| Crystal | Symmetry | System | Theory | Remark | Result |
|---|---|---|---|---|---|
| amorphous phase of In-Ga-Zn-O with 1:2:1 cation stoichiometry | - | O atom (bonded to 2 In and 1 Ga; 3.23 Å from the defect) at an O vacancy (charge 0; the missing O was bonded to 1 In and 2 Ga; nearest metals Ga at 1.4 Å, In at 1.7 Å, Ga at 2.9 Å, Zn at 3.3 Å and Ga at 3.4 Å) | LAK on r2SCAN geometries | such values missed their lab check; a learned potential made the glass | quadrupole coupling C_Q of ¹⁷O 5.33 MHz |
| Ta at the Σ3 (112)[1-10] symmetric tilt grain boundary in fcc Cu | - | substituting for Cu, 6.39 solute atoms per nm² | LAK + Landauer transport | the same calculation in r2SCAN missed its lab check on pure metals' clean boundaries; the solute changed the boundary's structure; may not be converged | specific resistance added to the clean boundary's 0.509 fΩ m²; specific resistance 0.618 fΩ m²; mean electron reflection probability 41.0 %; Landauer conductance per area 0.6636 ×10¹⁵ S/m² |
| AlPd | P2_13 | Al vacancy defect (Vac_Al) | PBEsol + transition-state theory with r2SCAN vibrations | the same calculation in r2SCAN missed its lab check on diffusion in compounds | log10 of the defect's own diffusion coefficient in cm²/s at 300 °C -10.7 |
| gaseous Te(SH)⁻ | - | anion of: (sulfanyl)tellurium | ωB97M-V//ωB97X-D3(BJ) | - | ground-state spin multiplicity 1 |
| Al-terminated C2/m CuAl(001) with 15.8 O atoms per nm², deposited at random and annealed | - | mean of 2 samples, cut with its top layer 0.22 Å above the next (Al) layer, termination variant 1, 146 Å² surface cell, cell with β = 125° | PBEsol + Boltzmann transport | the same calculation in r2SCAN missed its lab check on pure metals; the bare face reconstructs in this cell | diffuseness 1 - p of electron scattering (share of drift momentum lost, 0 if specular) 0.578; added resistivity times thickness per surface of a thick film (averaged over current directions) 13.40 μΩ cm nm; added resistivity times thickness per surface of a thick film (current along [010]) 9.38 μΩ cm nm; added resistivity times thickness per surface of a thick film (current along [100]) 17.39 μΩ cm nm |
| neutral loss of NC4H8 on electron ionization of gaseous AlCl2(NC4H8) (products: AlCl2⁺ + NC4H8 + 2 e⁻) | - | ligand: pyrrolidino | B2GP-PLYP-D3(BJ)//ωB97X-D3(BJ) | not checked against measurements | thermochemical threshold energy at 0 K 11.80 eV |
| interstitial O near the interface of SiO2 on Si3N4 | - | 1.9 Å into the amorphous SiO2 from interface 1, bonded to 2 Si at charge +2, bonded to 2 Si at charge -2 | DFT (r2SCAN) | one site in one model; includes a wider rearrangement of the stack; the defect moves or rebonds away from this site; the same calculation in HSE06 missed its lab check | transition level above valence band of amorphous Si3N4 (0/-2) 1.59 eV |
| Au2Sr | Imma | relaxed using the r2SCAN functional, a the shortest axis and c the longest | LAK | - | ballistic conductance per area (across the (001) plane) 0.378 ×10¹⁵ S/m²; ballistic conductance per area (across the (100) plane) 0.394 ×10¹⁵ S/m²; ballistic conductance per area (across the (010) plane) 0.279 ×10¹⁵ S/m²; ballistic conductance per area (across the (110) plane) 0.389 ×10¹⁵ S/m²; ballistic conductance per area (across the (101) plane) 0.394 ×10¹⁵ S/m²; ballistic conductance per area (across the (011) plane) 0.340 ×10¹⁵ S/m² |
| near-interface oxygen vacancy in a-Al2O3/a-InGaZnO4 | - | a-Al2O3 side, 0.6 Å from interface 1, site with 3 Al nearest neighbors, Fermi level at the valence band maximum of a-InGaZnO4, O2 molecule reference | hybrid DFT (HSE06) | one site in one model; not checked against measurements | formation energy (charge 0) 6.50 eV |
| t-ZrO2:Ga (P42/nmc) with 6.25% Ga on the cation sublattice and 1.56% charge-compensating V_O on the O sublattice | - | lattice-matched to the polar phase's (001) plane under +1% biaxial strain, own minimum-energy orientation, cation disorder from a single Zr30Ga2O63 SQS | DFT (PBEsol) | not checked against measurements; the tetragonal cell is distorted, and is tetragonal only on average | mean optical permittivity 5.17 |
| reactant complex of the gas-phase reaction Mo(cyclo[CH2CHCHCHCHCHCH])(CO)2 + Si(OH)2(OSiH3)2 → MoH(cyclo[CH2CHCHCHCHCHCH])(OSi(OH)(OSiH3)2)(CO)2 | - | singlet; second reactant: a molecular model of a geminal silanol; surface modeled: silica | ωB97X-D3(BJ) | - | C-Si Mayer bond order (additional bond between the two reactants) 0.12; total Hirshfeld charge on the first reactant's atoms 0.24 e |
| GaN (gallium mononitride) | - | substitutional Nb on the Ga site (Nb_Ga), defects of charge +2 at 1 × 10²⁰ cm⁻³, no scattering by free electrons or holes | r2SCAN + T-matrix and Boltzmann transport | this method missed its lab check on dopants that give free carriers | mean phonon-defect scattering rate from the mass change alone (1 THz) 0.0052 ns⁻¹; mean phonon-defect scattering rate from the mass change alone (1.5 THz) 0.028 ns⁻¹; mean phonon-defect scattering rate from the mass change alone (2 THz) 0.10 ns⁻¹; mean phonon-defect scattering rate from the mass change alone (3 THz) 0.76 ns⁻¹; mean phonon-defect scattering rate from the mass change alone (4 THz) 5.9 ns⁻¹; mean phonon-defect scattering rate from the mass change alone (6 THz) 9.2 ns⁻¹ |
| amorphous Si3N4 with 4.3 NH2 and 4.3 NH per nm² | - | surface Si atom (bonded to 4 N; 3.6 Å below the adsorbate-free surface's top heavy atom) beside reacted MeSO3H (split into CH3O3S (on Si) and H (on N)), coverage 0.86 per nm² | HSE06 ΔSCF on r2SCAN+rVV10 geometries | its lab check passed, but had no case like this; one small patch, and a learned potential made the glass; the surface is metastable, as it has a lower form; other products may be lower | core-level Si 2p3/2 binding energy (from the vacuum level of the adsorbate-free surface, calibrated to one measured line) 105.45 eV; core-level Si 2p3/2 binding-energy shift (relative to the substrate's own line) 0.19 eV |
| single water molecule incorporated molecularly or as two hydroxyl groups in amorphous InGaZnO4 with a low density of 5.24 g cm⁻³ | - | at a site beside a void where it rests at charge 0 as two hydroxyls, with O bonded to Ga at 1.97 Å, Zn at 2.06 Å, In at 2.42 Å, and O bonded to Ga at 1.96 Å, Ga at 1.98 Å | HISS | a learned potential made the glass; not checked against measurements, and a related check on crystals missed; one site in one model | energy as two hydroxyls less that as the whole molecule -0.47 eV |
| dissociative electron ionisation of isolated N(OH) (products: N⁺, OH, 2 e⁻) | - | - | B2GP-PLYP-D3(BJ)//ωB97X-D3(BJ) | not checked against measurements | thermochemical threshold energy at 0 K 17.48 eV |
| bare ruthenium(0001) | - | reaction [C4H9S]* + HfCp(OMe)3 → OMe* + [C4H9S]Hf(C5H5)(OMe)2 (HfCp(OMe)3 = (cyclopentadienyl)trimethoxohafnium) at a full inhibitor layer of butanethiol (bound by BuSH → C4H9S* + ½ H2; 5.7 per nm²), less one molecule per cell,, A = 1.57 nm² per cell | optB88-vdW//r2SCAN+rVV10 | not checked against measurements; from a constrained structure, not a true saddle; the true top may be higher | transition-state energy (relative to the separated reactants) 2.47 eV; activation barrier (from the adsorbed state) 3.40 eV |
| Pb2ZrTiO6 (lead zirconate titanate 50/50) | R3m | F at an interstitial site (F_i) | DFT (r2SCAN) | - | distance from the F atom to its nearest neighbour, Ti (charge -1) 2.19 Å |
| aqueous equilibrium [CrO3Cl]⁻ + Cl⁻ + H⁺ ⇌ [CrO2Cl2(OH)]⁻ | - | - | PBE0-D3(BJ)/SMD//B3LYP-D4 with 12 explicit outer waters | not checked against measurements, and ωB97M-V/SMD's mean absolute error on binding constants is 1.8 log units; a species often fell apart among outer waters | log10 of the equilibrium constant at 25 °C -14.1 |
| α-quartz germanium(IV) oxide | P3_121 | substitutional Zn on the Ge site (Zn_Ge) | DFT (r2SCAN) | - | Bader charge of the Zn atom (defect charge -2) 1.36 e |
| Ga vacancy near the interface of Al2O3 on GaN(0001) | - | in GaN, 0.8 Å from interface 1 (GaN (0001), Ga face, against Al2O3), 3 N + 1 O neighbours | hybrid DFT (HSE06) | one site in one model; includes a wider rearrangement of the stack; not converged with the cell's size; a broken-symmetry spin state; this method missed its lab check | effective correlation energy U (charge -1) 0.53 eV |
| the reaction Rh(CH3C(O)CC(CH3)O)* → Rh* + CH3C(O)CC(CH3)O* on Al/Rh-terminated RhAl(110) | - | - | harmonic transition-state theory on RPBE//rev-vdW-DF2 | - | log10 of the forward rate constant in s⁻¹ (200 °C) 12.1; log10 of the forward rate constant in s⁻¹ (300 °C) 12.2; log10 of the forward rate constant in s⁻¹ (400 °C) 12.4; log10 of the backward rate constant in s⁻¹ (300 °C, per site at unit coverages) 10.9 |
| CHC adlayer on Al-terminated Al3Ti(110) | - | in-plane cell area 1.4 nm² | rev-vdW-DF2 | not checked against measurements; the surface itself rearranges; may be far too high, as forms that rebuild the surface were set aside | mean formation energy per adsorbate (8.6 per nm², against CH4(g) and H2(g)) 3.17 eV; mean formation energy per adsorbate (11.4 per nm², against CH4(g) and H2(g)) 3.35 eV |
| gas-phase silylation Rh(cod)Cp + SiH4 → Rh(SiH3)(cod) + CpH | - | cod: 1,5-cyclooctadiene | ωB97M-V on a saddle from the learned potential OrbMol-v2 | not checked against measurements; DFT didn't confirm this saddle | transition-state electronic energy relative to the separated reactants (singlet path, step 1 of 2) 82.9 kJ/mol |
| the gas-phase dissociation CH2Cl⁻ → CHCl⁻ + H | - | - | ωB97M-V//ωB97X-D3(BJ) | not checked against measurements | dissociation energy at 0 K 3.79 eV |
| amorphous indium gallium oxide with an atomic In:Ga ratio of 1:5 | - | O atom (neighbours Ga at 1.87 Å (which has 4 O), Ga at 2.00 Å (4 O), In at 2.32 Å (6 O), In at 2.39 Å (5 O); 2.94 Å from the defect) at an O vacancy (charge +1; the missing O was bonded to 1 In and 2 Ga; nearest metals In at 2.0 Å, Ga at 2.0 Å, Ga at 3.1 Å, Ga at 3.1 Å and Ga at 3.5 Å) | HSE06 on r2SCAN geometries | a learned potential made the glass; this form is never the stable one in HSE06 | net s spin on the atom (in its PAW sphere) 0.011 electrons; net p spin on the atom (in its PAW sphere) 0.054 electrons |
| gaseous di-sec-butylamine (HNsBu2) | - | C atom (bonded to 3 H and C; the 2nd highest in binding energy of 3 such), isolated-molecule calculation | r2SCAN on r2SCAN+rVV10 geometries | - | Bader charge of C (ground state) -0.07 e; Bader charge of C (with the core hole, counting its charge) -1.11 e |
| gaseous Ru(chd)(CO)3⁺ | - | doublet, cation of: tricarbonyl(1,3-cyclohexadiene)ruthenium | ωB97X-D3(BJ) | - | Hirshfeld charge on the Ru atom 0.37 e; Hirshfeld charge on the 1,3-cyclohexadiene ligand 0.37 e; Hirshfeld charge on each carbonyl ligand 0.09 e; Hirshfeld spin population on the Ru atom 0.54; Hirshfeld spin population on the 1,3-cyclohexadiene ligand 0.27; lowest Hirshfeld spin population on one carbonyl ligand 0.05 |
| amorphous MoO3 with 4.1 OH/nm² (model of the native oxide on Mo) | - | reaction aniline → C6H7N(H)* (in which the surface's O-H bond parts, with what it took from the surface in brackets), 10 Pa gas pressure, 1.46 nm² cell | transition-state theory on r2SCAN+rVV10 | this method missed its lab check on sticking probabilities; an electron probably moves on adsorption; no saddle was found; one patch of a glass that a learned potential made; the adsorbed molecule is an ion | log10 of the forward rate per site in s⁻¹, ignoring the reverse reaction (250 °C) 4.4 |
| gaseous bis(tert-butylimido)bis(dimethylamido)molybdenum (Mo(NtBu)2(NMe2)2) | - | C atom (bonded to 3 H and N; one of 4 alike), isolated-molecule calculation | HSE06 ΔSCF on r2SCAN+rVV10 geometries | its lab check passed, but lacked some of these elements | core-level C 1s binding energy (from the vacuum level, calibrated to one measured line) 290.78 eV; core-level C 1s binding-energy shift (relative to C bonded to 4 H in gaseous CH4) -0.06 eV |
| a-SiC:H (42 at.% H, Si40C44H60) | - | reaction Si-CH3 + H2 → Si-H + CH4 of one molecule with one Si-CH3 bond, at one 1.88 Å bond picked as typical, with the attacked Si bonded to 4 C, and the leaving C to 3 H and 1 Si at angles of 109°, 112° and 113° to the bond, in the product | r2SCAN+rVV10 | the glass is a bond-switching model | Bader charge of the attacked Si 2.70 e; Bader charge of the molecule's attacking H -0.67 e |
| MoO2F2 adsorbed on B-precovered Mo(110) with 23.2 B atoms per nm² | - | in-plane cell area 1.12 nm² | RPBE//rev-vdW-DF2 | the same calculation in rev-vdW-DF2 missed its lab check on clean surfaces; it may split as it lands; it binds differently on the clean surface | change in adsorption energy from the clean surface (positive if weaker) 2.72 eV |
| the gas-phase dissociation SeH(NCO)⁻ → SeH⁻ + NCO | - | - | ωB97M-V//ωB97X-D3(BJ) | not checked against measurements | dissociation energy at 0 K 1.90 eV |